First-principles data

amorphous multicomponent oxide with In, Ga and Zn cations in a mole ratio of 3:1:1, Ga atom (bonded to 4 O; 3.21 Å from the defect) at an O vacancy (charge 0; the missing O was bonded to 2 In and 2 Zn; nearest metals In at 1.7 Å, Zn at 2.1 Å, In at 2.2 Å, Zn at 2.6 Å and Ga at 3.2 Å); LAK on r2SCAN geometries (remark: such values missed their lab check; a learned potential made the glass; the sign means little, as η is near 1); nuclear quadrupole coupling constant C_Q of ⁷¹Ga: 9.5 MHz
amorphous multicomponent oxide with In, Ga and Zn cations in a mole ratio of 1:3:2, Ga atom (bonded to 4 O; 3.91 Å from the defect) at interstitial H (charge -1; as a hydroxyl; nearest metals Zn at 2.5 Å, In at 2.7 Å, Ga at 2.8 Å, In at 2.8 Å and In at 3.0 Å); DFT (r2SCAN) (remark: such values missed their lab check; a learned potential made the glass; metals trap two of the electrons, and in HSE06 such forms are almost never as stable as charge +1; includes a lasting rearrangement of the glass); nuclear quadrupole coupling constant C_Q of ⁷¹Ga: 26.2 MHz; ηQ: 0.21